Calculated properties

Crystal; Symmetry; Theory; Result
Nb4CN3; Pm; MACE-MPA-0 (machine-learned potential); "arithmetic mean of the Voigt and Reuss shear moduli 62.53 GPa; E_VRH 172.9 GPa; Poisson's ratio νH in the Hill approximation 0.383; longitudinal wave velocity of the polycrystalline aggregate 6.697 km s⁻¹; isotropic aggregate VS 2.922 km s⁻¹; elastic-constant Debye temperature TD 428.3 K"
CuSbS; Pmn21; DFT-r2SCAN; lowest Γ-point phonon frequency excluding acoustic modes (imaginary reported as negative) 65.22 cm⁻¹
BeLi2Br4; I-42m; PET-OMAD-S (machine-learned potential); incompressibility 13 GPa
NaCuSe; P6₃/mmc; HSE12; calculated minimum direct energy gap 1.498 eV
Y3ScS4; Pm-3m; DFT-PBEsol; E_f -2.08 eV/atom
BaSrTe2; P4/mmm; PET-MAD-S 1.6 (machine-learned potential); mean atomic volume 40.7 Å³/atom
SnMo4S3Se7; P3m1; HSE12s; calculated band gap 0.00 eV
NbAgIn₂; P4/mmm; DFT-PBEsol; "lowest Γ-point phonon frequency excluding acoustic modes (imaginary reported as negative) 104.2 cm⁻¹; ρab (phonon-limited, 300 K) 11.01 μΩ-cm; ρc (phonon-limited, 300 K) 9.681 μΩ-cm; electron-phonon interaction constant lambda 0.150; mean free path of electrons at room temperature 21.74 nm"